formula, space group, system, theory, remark, result, lab value
IrMoO4, Cmmm, at 15 GPa, DFT-PBE, not the ground state, density of states at the Fermi energy 0.350 states/eV per atom; spin polarization P close to the Fermi level 23.13 %; maximum site-projected spin moment 0.546 Bohr magnetons, -
monoclinic CdNi₂O₄Zn, Cm, -, DFT-PBE, not the ground state, density of states at the Fermi energy 0.195 states/eV per atom; spin polarization P close to the Fermi level -89.63 %; maximum site-projected spin moment 1.512 Bohr magnetons, -
orthorhombic O₄RuV, Cmmm, uniaxial strain ∥ [001]: +2.4%, vdW-DF-cx, -, density of states at the Fermi energy 0.701 states/eV per atom; strain energy E_s 4.351 meV per atom; longitudinal stress in uniaxial tension (+) or compression (−) 5.017 GPa, -
trigonal Ir₂Pb₂Tl, P3̄m1, -, DFT-PBE, -, density of states at the Fermi energy 0.336 states/eV per atom, -
monoclinic Co₂FeNi₃, C2/m, -, DFT (LDA), -, density of states at the Fermi energy 1.195 states/eV per atom; spin polarization P close to the Fermi level -70.84 %; maximum site-projected spin moment 2.528 Bohr magnetons, -
orthorhombic TaTi, Cmmm, -, revPBE, -, density of states at the Fermi energy 1.871 states/eV per atom; average Fermi velocity 3.429 10⁵ m/s, -
rock-salt VC, Fm-3m, -, DFT-r2SCAN, -, density of states at the Fermi energy 0.542 states/eV per atom; average Fermi velocity 4.869 10⁵ m/s, -
tetragonal LaPt₄Si₄Y, P4mm, -, DFT-r2SCAN, -, density of states at the Fermi energy 0.468 states/eV per atom, -
face-centered cubic platinum, -, -, DFT-PBE, -, density of states at the Fermi energy 2.082 states/eV per atom; average Fermi velocity 3.873 10⁵ m/s; G_Hill 55.30 GPa; VRH Young's modulus 154.5 GPa; elastic constant C11 307.6 GPa; elastic constant C12 219.6 GPa, "shear modulus = 61 GPa (fcc), Young's modulus = 170 GPa (fcc, 293 K), C11 = 346.7 GPa (cubic, single crystal), C12 = 250.7 GPa (fcc, 298 K)"
cubic gold (Au), Im3̄m, -, DFT-PBE, -, density of states at the Fermi energy 0.300 states/eV per atom; average Fermi velocity 13.75 10⁵ m/s; elastic constant C11 132.1 GPa; elastic constant C12 141.6 GPa; elastic constant C44 55.33 GPa, -
hexagonal CP₂Sc₂Zn₂, P6̄m2, -1.2% equibiaxial strain in (0001), PW91, -, density of states at the Fermi energy 0.191 states/eV per atom, -
hexagonal ReS₂Se₂W, P6̄m2, -, DFT (LDA), -, density of states at the Fermi energy 0.373 states/eV per atom, -